Simulation summary

DFT-PBEsol predicts that intermetallic TiW2 (0001) (No. 164) (11.0 Å slab) has a surface energy σ of 4.03 J m⁻².